{"compound": "lutetium tungsten oxide Lu2WO6", "space_group": "P2/c", "system": "(001)-oriented surface", "method": "r²SCAN", "E_surf [J/m²]": 1.2}
{"compound": "Lu5MgSc5SiO18(010) surface", "space_group": "Cm", "method": "r²SCAN", "E_surf [J/m²]": 1.4}
{"compound": "YNi3B2", "space_group": "P6/mmm", "system": "(11-21) surface, no spin", "method": "r²SCAN", "E_surf [J/m²]": 1.7}
{"compound": "intermetallic Y2GaSn(111) surface", "space_group": "P21/m", "method": "GGA-PBEsol", "E_surf [J/m²]": 1.1}
{"compound": "ordered In0.5Ga0.25Al0.25As(001) surface", "space_group": "I-4", "method": "r²SCAN", "E_surf [J/m²]": 0.8}
{"compound": "nickel aluminum silicide Ni4Al3Si5", "space_group": "R3m", "system": "(0001)-oriented surface, non-spin-polarized", "method": "r²SCAN", "E_surf [J/m²]": 1.5}
{"compound": "MgAl2Ge2", "space_group": "P-3m1", "system": "(01-12) surface", "method": "r²SCAN", "E_surf [J/m²]": 0.7}
{"compound": "HgSi2O4", "space_group": "Imma", "system": "(301) surface", "method": "r²SCAN", "remark": "may be polar", "E_surf [J/m²]": 1.2}
{"compound": "potassium yttrium telluride KYTe2", "space_group": "R-3m", "system": "(10-11)-oriented surface", "method": "r2SCAN+rVV10", "E_surf [J/m²]": 0.6}
{"compound": "cobalt niobium oxide CoNb2O3", "space_group": "P4/mmm", "system": "(210)-oriented surface", "method": "GGA-PBEsol", "E_surf [J/m²]": 1.6}
{"compound": "LiSnP", "space_group": "P63mc", "system": "(10-13) surface", "method": "r2SCAN+rVV10", "remark": "perhaps lowered by a distortion", "E_surf [J/m²]": 0.6}
{"compound": "ordered Ba0.5Ca0.5Ga2O4(110) surface", "space_group": "Imm2", "method": "r²SCAN", "E_surf [J/m²]": 1.4}